DFT results

- a-Ga-Zn-O (cation ratio Ga:Zn = 2:1), Ga atom (neighbours O at 1.89, 1.92, 1.94 and 2.03 Å; nearest metal Ga at 2.96 Å; 1.88 Å from the defect) with the most spin in its sphere at an O vacancy (charge +1; the missing O was bonded to 3 Ga; nearest metals Ga at 1.6 Å, Ga at 1.8 Å, Ga at 1.9 Å, Ga at 3.3 Å and Zn at 3.5 Å): r2SCAN meta-GGA (remark: not checked against measurements; a learned potential made the glass; it may ionize in a larger cell; this method's Ga and In couplings were 30 to 70% too small in two measured radicals; the isotropic part lacks core polarization; this form is never the stable one in HSE06) isotropic average Tr(A)/3 of the ⁶⁹Ga hyperfine tensor 1369 MHz, smallest-magnitude principal value of the ⁶⁹Ga hyperfine tensor 1326 MHz, intermediate-magnitude ⁶⁹Ga A-tensor principal component 1330 MHz, largest-magnitude principal value of the ⁶⁹Ga hyperfine tensor 1452 MHz
- amorphous In-Ga-Zn oxide (In:Ga:Zn = 1:4:1), Ga atom (neighbours O at 1.86, 1.87, 2.00 and 2.09 Å; nearest metal Ga at 3.01 Å; 1.81 Å from the defect) with the most spin in its sphere at an O vacancy (charge +1; the missing O was bonded to 3 Ga; nearest metals Ga at 1.8 Å, Ga at 2.0 Å, Ga at 2.2 Å, Ga at 3.1 Å and Zn at 3.1 Å): HSE06 on r²SCAN geometries (remark: not checked against measurements; a learned potential made the glass; it may ionize in a larger cell; this method's Ga and In couplings were 30 to 70% too small in two measured radicals; the isotropic part lacks core polarization; this form is never the stable one in HSE06) isotropic average Tr(A)/3 of the ⁶⁹Ga hyperfine tensor 2403 MHz, smallest-magnitude principal value of the ⁶⁹Ga hyperfine tensor 2351 MHz, intermediate-magnitude ⁶⁹Ga A-tensor principal component 2354 MHz, largest-magnitude principal value of the ⁶⁹Ga hyperfine tensor 2504 MHz
- amorphous In-Ga-Zn oxide (In:Ga:Zn = 1:3:2), Ga atom (neighbours O at 1.82, 1.85, 1.86 and 1.92 Å; nearest metal In at 3.01 Å; 4.53 Å from the defect) at an O vacancy (charge +1; the missing O was bonded to 2 In, 1 Ga and 1 Zn; nearest metals In at 2.0 Å, In at 2.0 Å, Ga at 2.2 Å, Zn at 2.5 Å and Zn at 3.6 Å): HSE06 on r²SCAN geometries (remark: not checked against measurements; a learned potential made the glass; this method's Ga and In couplings were 30 to 70% too small in two measured radicals; the isotropic part lacks core polarization; this form is never the stable one in HSE06) isotropic average Tr(A)/3 of the ⁶⁹Ga hyperfine tensor 144 MHz, smallest-magnitude principal value of the ⁶⁹Ga hyperfine tensor 137 MHz, intermediate-magnitude ⁶⁹Ga A-tensor principal component 138 MHz, largest-magnitude principal value of the ⁶⁹Ga hyperfine tensor 156 MHz
- amorphous InGaZnO4 of low density (4.75 g/cm³), Ga atom (neighbours O at 1.86, 1.89, 1.92, 1.97 and 2.05 Å; nearest metal Ga at 2.75 Å; 4.2 Å from the defect) at interstitial H (charge 0; as H on metal; nearest metals Zn at 1.6 Å, Ga at 3.5 Å, Ga at 4.1 Å, Ga at 4.2 Å and In at 4.4 Å): HSE06 on r²SCAN geometries (remark: a learned potential made the glass; this method's Ga and In couplings were 30 to 70% too small in two measured radicals; the isotropic part lacks core polarization; this form is never the stable one in HSE06) isotropic average Tr(A)/3 of the ⁶⁹Ga hyperfine tensor -28.6 MHz, smallest-magnitude principal value of the ⁶⁹Ga hyperfine tensor -26.9 MHz, intermediate-magnitude ⁶⁹Ga A-tensor principal component -29.3 MHz, largest-magnitude principal value of the ⁶⁹Ga hyperfine tensor -29.7 MHz